Formula	Space group	Case	Functional	Remark	Result
Mo3Si	Pm-3n	Y impurity, rich limits from the elemental reference phases or the onset of spontaneous vacancy formation, neglecting secondary compound phases	DFT (r2SCAN)	this method missed its lab check	equilibrium E_a for Mo-vacancy-assisted diffusion from the ground-state site, Mo-rich 4.97 eV; equilibrium E_a for Mo-vacancy-assisted diffusion from the ground-state site, Si-rich 4.52 eV
MoP	P-6m2	Ir impurity, rich limits from the elemental reference phases or the onset of spontaneous vacancy formation, neglecting secondary compound phases	DFT (r2SCAN)	this method missed its lab check; this route is in doubt	equilibrium E_a for Mo-vacancy-assisted diffusion from the ground-state site, Mo-rich 5.88 eV; equilibrium E_a for P-vacancy-assisted diffusion from the ground-state site, Mo-rich 4.13 eV; equilibrium E_a for Mo-vacancy-assisted diffusion from the ground-state site, P-rich 4.47 eV; equilibrium E_a for P-vacancy-assisted diffusion from the ground-state site, P-rich 8.37 eV